Calculated properties

Task: estimate the HSE12s result for MgAg2Sn [P4/mmm].
Answer: electronic DOS in a window of about ±0.4 eV centered on the Fermi energy 0.254 states/eV per atom

Task: estimate the GGA-PBEsol result for a neutral Sr-on-Ba antisite (next to 1 Ba, 12 Mg and 3 Sr) in ordered Ba0.75Sr0.25Mg2 [P3m1, #156] (36-atom cell).
Answer: electronic DOS in a window of about ±0.4 eV centered on the Fermi energy 0.818 states/eV per atom

Q: What does WC give for Pd substituting for Cu in MgPtCuIn [F-43m] (1 in 8)?
A: The electronic DOS in a window of about ±0.4 eV centered on the Fermi energy is 0.317 states/eV per atom.

Q: What does r2SCAN+SOC give for a neutral Pt vacancy (next to 11 Pt and 1 Te) in Pt8Te [I4/mmm] (27-atom cell)?
A: The electronic DOS in a window of about ±0.4 eV centered on the Fermi energy is 0.910 states/eV per atom.

Q: What does HSE give for N replacing C (next to 3 Hf and 3 Ta) in C2 Hf5 Ta1 [P3m1, #156] (25% N)?
A: The electronic DOS in a window of about ±0.4 eV centered on the Fermi energy is 0.560 states/eV per atom.

Q: What does DFT-LDA give for Mg3 Ru1 [I4/mmm, #139]?
A: The electronic DOS in a window of about ±0.4 eV centered on the Fermi energy is 0.568 states/eV per atom.

Task: estimate the r²SCAN result for Mg14 Sn1 Y1 [Amm2, #38].
Answer: electronic DOS in a window of about ±0.4 eV centered on the Fermi energy 0.421 states/eV per atom

Task: estimate the r²SCAN result for La5 O12 Pb2 [C2/m, #12].
Answer: electronic DOS in a window of about ±0.4 eV centered on the Fermi energy 0.961 states/eV per atom, G_H 43.99 GPa, Young's modulus (Voigt–Reuss–Hill average) 118.0 GPa, ν (Hill average) 0.341, polycrystalline longitudinal sound velocity 5.136 km s⁻¹ and polycrystalline transverse sound velocity 2.525 km s⁻¹